Within HSE06 hybrid DFT, oxygen vacancy near the a-La2O3/a-SiO2 interface (5.8 Å from interface 2 in a-La2O3, coordinated by 3 La) (remark: one site in one model; the glass itself may hold the carrier; a lower structure may be missing; this method missed its lab check) is found to have a transition level above valence band of amorphous La2O3 (+2/+1) of 3.90 eV, a transition level below conduction band of amorphous La2O3 (+2/+1) of 0.82 eV, a transition level above valence band of amorphous SiO2 (+2/+1) of 5.96 eV and a transition level below conduction band of amorphous SiO2 (+2/+1) of 1.51 eV.

Within HISS, oxygen vacancy near the a-La2O3/a-HfO2 interface (d = 1.2 Å from interface 2 into a-HfO2, first shell 3 Hf / 1 La) (remark: one site in one model; the glass itself may hold the carrier; a lower structure may be missing; the same calculation in HSE06 missed its lab check) is found to have a transition level above valence band of amorphous La2O3 (+2/0) of 4.54 eV.